DFT results

Crystal & Space group & Theory & Harmonic average of the effective mass of holes over crystal directions [m_0] \\
\hline
Rb$_{7}$LiO$_{4}$ & P$\bar{4}$3m & r2SCAN & 3.352 \\
LaHI2 & R3m & r2SCAN+D3(BJ) & 1.897 \\